compound	symmetry	case	method	remark	result
orthorhombic Ti$_{4}$NiAg	Cmmm	-	DFT (r2SCAN)	-	density of states within about 0.2 eV of the Fermi level 0.661 states/eV per atom
orthorhombic Cs$_{3}$Au$_{2}$Br	Immm	external pressure of 3 GPa	DFT (PBEsol)	-	volume 36.4 Å³ per atom
rhombohedral Al$_{4}$P$_{2}$AsSb	R3m	external pressure of 2 GPa	PET-OMat-S (machine-learned potential)	-	mean lattice thermal conductivity at 300 K 18.86 W/(m K); lattice thermal conductivity across the c axis at 300 K 24.45 W/(m K); mean lattice thermal conductivity at 300 K with a single isotope of each element 18.95 W/(m K)
orthorhombic WNb$_{2}$CN$_{2}$	Amm2	-	rMS-RPBEl	doubtful: it includes the strain energy of another functional's geometry	energy of formation -0.64 eV per atom